Simulation summary

Q: What does DFT (r2SCAN) give for Sr2Pt9Au8 (R-3m)?
A: The net magnetization is 0.00 Bohr magnetons per atom.

Q: What does hybrid DFT (HSE06) give for Ni2SiO4 spinel?
A: The net magnetization is 0.00 Bohr magnetons per atom.

Q: What does DFT (r2SCAN) give for Tl3CrMoCl9 (R3m)?
A: The net magnetization is 0.00 Bohr magnetons per atom.

Q: What does DFT (r2SCAN) give for Cs2Co3S4 (Ibam)?
A: The net magnetization is 0.00 Bohr magnetons per atom.

Q: What does DFT (r2SCAN) give for MnGaAl (I4/mmm)?
A: The net magnetization is 0.00 Bohr magnetons per atom.

Q: What does DFT (r2SCAN) give for Sc2Al4O9 (P-3c1)?
A: The net magnetization is 0.00 Bohr magnetons per atom.

Task: estimate the r²SCAN+rVV10 result for Na4CdAs2 (R-3m).
Answer: net magnetization 0.00 Bohr magnetons per atom

Q: What does DFT (r2SCAN) give for rock-salt KI?
A: The net magnetization is 0.00 Bohr magnetons per atom.

Task: estimate the r²SCAN+rVV10 result for KPt2ScTe6 (P-31m).
Answer: net magnetization 0.00 Bohr magnetons per atom

Task: estimate the DFT (r2SCAN) result for CsBaGa2Sn2 (P63/mmc).
Answer: net magnetization 0.00 Bohr magnetons per atom

Task: estimate the r²SCANh result for Sr4Sn3VO12 (P21).
Answer: net magnetization 0.00 Bohr magnetons per atom

Task: estimate the r²SCAN+U result for kamiokite (Fe2Mo3O8).
Answer: net magnetization 0.00 Bohr magnetons per atom